Simulation summary

rev-vdW-DF2 gives B-precovered Mo(110) (23.2 B per nm²) with adsorbed MoCl5 (periodic surface cell of 1.12 square nanometres) a shortest bond from adsorbate Cl to surface B of 1.85 Å and a longest Mo-Cl bond length within the adsorbate of 2.72 Å.